First-principles data

Crystal & Case & Functional & Remark & Reactant adsorption energy (negative if bound) [eV] & Reaction energy from separated reactants to separated products [eV] & net energy change from isolated reactants to isolated products at the most favorable site examined [eV] & Relative energy of the adsorbed product state before desorption (separated reactants = 0) [eV] & E$_{des}$ of the gas-phase product [eV] \\
\hline
α-cristobalite SiO2(101) with 4.9 single silanols per nm² & reaction Zr-O-H* + Zr(NMe2)4 → Zr-O-Zr(NMe2)3* + HNMe2 (next cycle's ligand exchange; following O-H* + ZrCl4 → O-ZrCl3* + HCl and then O-ZrCl3* + H2O → O-ZrCl2(OH)* + HCl and then O-ZrCl2(OH)* + H2O → O-ZrCl(OH)2* + HCl and then O-ZrCl(OH)2* + H2O → O-Zr(OH)3* + HCl; the grafted Zr is bonded to one O and one OH of the surface), 1.63 nm² cell & HSE06-D3(BJ)//r2SCAN+rVV10 & not checked against measurements & -2.00 & -1.53 & -1.78 & -2.87 & 1.34 \\